amorphous In2O3, O atom (bonded to 4 In; 3.10 Å from the defect) at interstitial H (charge -1; as a hydroxyl; nearest metals In at 2.5 Å, In at 2.7 Å, In at 2.9 Å, In at 2.9 Å and In at 3.1 Å); r2SCAN (remark: such values missed their lab check; a learned potential made the glass; the structure isn't a minimum in HSE06; it may ionize in a larger cell; metals trap two of the electrons, and in HSE06 such forms are almost never as stable as charge +1); oxygen-17 quadrupolar coupling C_Q -3.06 MHz; η (EFG) 0.69
H_i near the SiO2/4H-SiC(1-100) interface, site in a-SiO2 at 5.6 Å from interface no. 2, coordinated by 1 O in the +1 state and by 1 O in the -1 state; HSE06 (remark: one site in one model; one charge is only metastable; includes a wider rearrangement of the stack; its rebonding leaves an atom further out short of a bond; involves a charge that breaks a bond of the interface's own; the H stays a proton, with its electrons on the stack's own atoms; not converged with the cell's size; its depth differs with its charge; this method missed its lab check; includes rebonding); ΔQ between the relaxed geometries of charge states 0 and -1 20.9 amu^½ Å
neutral hydrolysis of the Zr–N bond of ZrF3-NH2 (a model cluster for the oxidized zirconium nitride surface) in water, 3 extra explicit H2O, pure water, hydrolysis reaction; DLPNO-CCSD(T)/CBS//B3LYP-D4 plus ωB97M-V/SMD solvation (remark: this method missed its lab check; the change with temperature is unreliable; the metal has fewer neighbors than in many solids, so may react far more easily than its film; the metal may hold too few waters; ωB97M-V's barriers on metals are below measured ones); common logarithm of the transition-state theory (TST) rate per bond per second in pure water at 80 °C 5.7; common logarithm of the transition-state theory (TST) rate per bond per second in pure water at 160 °C 6.9
HfO2 (Pca2_1), lanthanum-carbon pair (La_{Hf}–C_{O}), charge 0, spin 1/2, on the O site with 4 Hf at a mean 2.18 Å, about C1 symmetry, nucleus: Hf with 6 O at 1.99 to 2.30 Å and 1 C at 2.17 Å, 2.17 Å from the atom with the most spin; PBEsol on HSE06 geometries (remark: the electron may be partly the host's own; the isotropic part lacks core polarization); ¹⁷⁷Hf isotropic hyperfine parameter a_iso 4.49 MHz; ¹⁷⁷Hf dipolar HFC A_dip (A∥ = A_iso + 2A_dip) 2.32 MHz
monoclinic ZrO2 (P21/c), Cl on O's site next to Y on Zr's site, charge +1, spin 1/2, on the O site with 3 Zr at a mean 2.09 Å, about C1 symmetry, nucleus: Zr with 6 O at 2.04 to 2.23 Å and 1 Cl at 2.57 Å, 4.92 Å from the atom with the most spin; PBEsol on HSE06 geometries (remark: this charge is never the stable one; the isotropic part lacks core polarization); axial hyperfine parameter b of ⁹¹Zr (defined by A∥ = a + 2b) -3.80 MHz
monoclinic Ga2O3, bromine substitutional on oxygen, +1 charged defects at 1 × 10²⁶ m⁻³, on the 3-coordinated O site linking two Ga-centered octahedra, ignoring scattering by free electrons and holes; PBEsol (partly with r2SCAN force constants) + T-matrix and Boltzmann transport (remark: the same calculation in r2SCAN missed its lab check on dopants that give free carriers; the defect's scattering is probably a little low; the longest shear waves are probably too slow); mode-averaged phonon-defect scattering rate at ν = 1 THz 0.52 ns⁻¹
amorphous In-Ga oxide (In:Ga = 1:1), O atom (of a hydroxyl; neighbours Ga at 2.10 Å (which has 5 O), In at 2.19 Å (6 O), In at 2.28 Å (6 O); H at 0.975 Å; 0.98 Å from the defect) at interstitial H (charge +1; as a hydroxyl; nearest metals In at 2.5 Å, Ga at 2.7 Å, In at 2.7 Å, In at 2.8 Å and Ga at 2.9 Å); LAK on r2SCAN geometries (remark: such values missed their lab check; a learned potential made the glass); oxygen-17 quadrupolar coupling C_Q -5.68 MHz; η (EFG) 0.58
Co(CH2CHCH2)(CO)3* → Co(CH2CHCH)(CO)3* + H* on Co/Si-terminated CoSi(100) with 15.4 H per nm² already adsorbed, supercell area of 1.56 nm²; harmonic transition-state theory on rev-vdW-DF2 (remark: this method missed its lab check on clean surfaces' barriers; an adsorbed state may be short-lived; may be too fast, as any rise to the separated fragments isn't counted); 200 °C forward rate constant, log10(k/s⁻¹) 6.5; 300 °C forward rate constant, log10(k/s⁻¹) 7.7; 400 °C forward rate constant, log10(k/s⁻¹) 8.6